Calculations on CaTi5O11(100) surface (No. 62) (top layer 2 O, then 2 Ti and 3 O) with DFT-r2SCAN yield an O surface-atom displacement along the outward normal, referenced to the slab center of 0.06 Å.

With DFT-r2SCAN, we obtain for Va_Sr^{×} in strontium titanium oxide (No. 74) (Sr-rich) a defect formation energy (no ionic relaxation) of 10.45 eV and a ΔM_tot of 0.0 Bohr magnetons.

Calculations on Ni_Zn in ZnAlAsSe (No. 160) with r2SCAN with HSE06 band edges yield a ZPL (h⁺ capture at q = -1) of 1.44 eV, a dFC (hole capture, initial charge state -1) of 0.17 eV, an average phonon energy ⟨ħω⟩ for hole trapping at a defect of charge -1 of 31 meV, a lower limit on the Huang–Rhys factor for hole capture by a center of charge -1 of 5.6, a crossing-point barrier for nonradiative multiphonon hole capture by the center in charge state -1 of 2.32 eV and a free-to-bound emission peak (radiative hole capture, initial q = -1) of 1.26 eV.

With r2SCAN+rVV10, we obtain for the (001) surface of SrSn2Se3 (Immm) (ending in SnSe over SrSe) a calculated energy gap at the surface of 0.70 eV.

Calculations on the Al_Zn-N_O complex in zincite (zinc(II) oxide) with DFT-r2SCAN yield a binding energy Eb (Al_Zn^{•} + N_O^{×} → (Al_Zn–N_O)^{•}, energy cost of separating the pair) of -0.07 eV and a binding energy Eb (Al_Zn^{•} + N_O′ → (Al_Zn–N_O)^{×}, energy cost of separating the pair) of 0.63 eV.

Calculations on a dilute Si solute in Heusler Rh2CuSn (Fm-3m) with DFT-r2SCAN (remark: it replaces Sn; with a chemical potential of -1.47 eV for the replaced atom) yield a heat of solution ΔH_sol from the pure element of -2.21 eV.

Calculations on As_S in yttrium thiophosphate (No. 142) (site 32g at 0.09 0.11 0.0) with DD-RSH-CAM yield a transition level ε(+3/+1) measured from the VBM of 0.50 eV, a transition level ε(+3/+1) measured down from the CBM of 3.25 eV, a transition level ε(+1/−1) measured from the VBM of 2.02 eV and a transition level ε(+1/−1) measured down from the CBM of 1.73 eV.

With DFT-r2SCAN, we obtain for SrNiIn4(100) surface (No. 63) (top layer SrNiIn4, then SrNiIn4) a mean tensile surface stress (τ11 + τ22)/2 of 1.2 N/m.

With DFT-HSE06, we obtain for the random-alloy phase of PbTe1−xSex (x = 0.114) (No. 225) a calculated bowing constant of the band gap of 0.29 eV.

Calculations on HgIn(10-11) surface (No. 166) (top layer In, then Hg) with DFT-r2SCAN yield a work function of 3.93 eV.

Calculations on Na2Mg2NiH6(100) surface (No. 62) (top layer 2 H, then Na, from the bulk band edges) with DFT-r2SCAN yield an ionization potential (IP) of 3.41 eV.

With DFT-HSE06, we obtain for the F_i-F_i complex in 4H-silicon carbide (remark: shallow levels aren't counted) a most negative thermodynamically stable charge state of -2 e.

Calculations on CoMoF6(0001) surface (No. 148) (top layer Co, then 3 F, from the bulk band edges) with DFT-HSE06 yield an E_vac − E_CBM of 6.75 eV.

With DFT-r2SCAN, we obtain for delafossite silver nickelate(01-12) surface (No. 166) (top layer O, then AgNi) a mean tensile surface stress (τ11 + τ22)/2 of 2.6 N/m.

Calculations on the (11-23) surface of TbFe3(BO3)4 (R32) (ending in O over 2 O, from the bulk band edges) with r2SCAN+U (remark: 4f levels left out) yield an ionization potential (IP) of 7.01 eV.

With DFT-r2SCAN, we obtain for Ta3W(101) surface (No. 71) (top layer half a plane of W, then Ta) a work function of 3.85 eV.

With r2SCAN with HSE06 band edges, we obtain for N_S in wurtzite-stannite CZGS (No. 31) (site 2a at 0 0.68 0.36, in the growth that favours it most) (remark: further charges may be stable) a formation energy with the Fermi level at midgap of 2.25 eV.

With DFT-r2SCAN, we obtain for the (011) surface of Y3MgRuIr2Zn2 (Amm2) (ending in half a plane of Mg over YRuZn) a work function of 3.33 eV.

Calculations on perovskite cesium cadmium fluoride(110) surface (top layer half a plane of F, then CsCdF) with DFT-r2SCAN yield a height of occupied surface states above the valence-band maximum (VBM) of 0.19 eV and a mean tensile surface stress (τ11 + τ22)/2 of 0.1 N/m.

With r2SCAN+U, we obtain for Gd2V2O7(001) surface (No. 5) (top layer O, then V, from the bulk band edges) an E_vac − E_CBM of 6.05 eV.

Calculations on the random-alloy phase of Cu2Cd0.083Mg0.917SiSe4 (No. 31) with DFT-HSE06 yield a calculated band gap Eg of 2.05 eV.

Calculations on Br_i in NaBr·2H2O (No. 14) with r2SCAN+rVV10 with HSE06 band edges yield a transition level ε(+1/0) measured from the VBM of 1.82 eV, a transition level ε(+1/0) measured down from the CBM of 3.92 eV, a transition level ε(0/−1) measured from the VBM of 2.10 eV and a transition level ε(0/−1) measured down from the CBM of 3.64 eV.

Calculations on the random-alloy phase of CaxSr1−xSnO3 (x = 0.25) (No. 62) with DFT-r2SCAN yield a volume of 13.1 Å³/atom.

Calculations on Ag2Zn2F7(110) surface (No. 227) (top layer half a plane of F, then half a plane of AgZn, half a plane of F and AgZnF3) with DFT-r2SCAN yield a mean tensile surface stress (τ11 + τ22)/2 of 1.4 N/m.